compound	symmetry	case	method	result
Ti2CN	Pmmn	-	r2SCAN meta-GGA	first-shell N bond distance (max.) 2.165 angstrom
GaAl2BN4	Pm	at 6 GPa	DFT (PBE)	first-shell N bond distance (max.) 1.988 angstrom; ΔV/V -2.704 %
ordered Sc0.5Al0.25In0.25N	Imma	-	DFT (PBEsol)	first-shell N bond distance (max.) 2.319 angstrom
Nb3Cr2N5	C2/m	+3.6% biaxial strain in the (100) plane	DFT (PBE)	first-shell N bond distance (max.) 2.269 angstrom; strain perpendicular to the (100) plane -2.708 %
calcium vanadium nitride Ca2VN3	C2/c	at 6 GPa	DFT (PBEsol)	first-shell N bond distance (max.) 1.846 angstrom; ΔV/V -5.101 %
VNCl	Cmmm	-	DFT (PBE)	first-shell N bond distance (max.) 1.972 angstrom
zirconium molybdenum nitride ZrMo5N6	C2/m	+1.6% (001) biaxial strain	r2SCAN meta-GGA	first-shell N bond distance (max.) 2.297 angstrom; strain perpendicular to the (001) plane -0.889 %
YSc4GaN6	Cm	+0.5% biaxial strain in the (100) plane	r2SCAN meta-GGA	first-shell N bond distance (max.) 2.591 angstrom; strain perpendicular to the (100) plane -0.223 %